Computed values

Task: estimate the r2SCAN+rVV10 result for a single W adatom on Ir(111) covered by one pseudomorphic Rh layer (remark: this method missed its lab check on metal adatoms; the program warned about an electronic state; the added element's arrangement is assumed).
Answer: adsorption energy referenced to the isolated gas-phase atom (negative if bound) -6.334 eV

Q: What does LAK on r2SCAN geometries give for a Ga atom (bonded to 4 O; 3.83 Å from the defect) at interstitial H (charge -1; as H on metal; nearest metals Ga at 1.5 Å, Ga at 2.5 Å, Ga at 2.8 Å, Ga at 3.0 Å and Ga at 3.1 Å) in a-GaZnO (Ga:Zn = 2:1) (remark: such values missed their lab check; a learned potential made the glass; usually not the lowest form at this charge)?
A: The ⁷¹Ga QCC (C_Q) is 15.5 MHz.